{"formula": "Hf₃Ru₂Co", "sg": "P4/mmm", "xc": "PBEsol", "remark": "without LO-TO splitting", "highest-frequency Γ mode without LO–TO splitting [cm^-1]": 207}
{"formula": "BaAgSnSb", "sg": "Cmcm", "case": "in the unit cell of BaCuSnSb", "xc": "MACE-MPA-0 (machine-learned potential)", "remark": "without LO-TO splitting", "highest-frequency Γ mode without LO–TO splitting [cm^-1]": 186}
{"formula": "Pb4S3Se", "sg": "Pmmn", "xc": "PET-OMat-S (machine-learned potential)", "remark": "without LO-TO splitting", "highest-frequency Γ mode without LO–TO splitting [cm^-1]": 218}
{"formula": "Cs₄ZnP₂", "sg": "R3̄m", "case": "under biaxial strain of +1.6% in the (0001) plane", "xc": "r2SCAN", "remark": "without LO-TO splitting", "highest-frequency Γ mode without LO–TO splitting [cm^-1]": 413}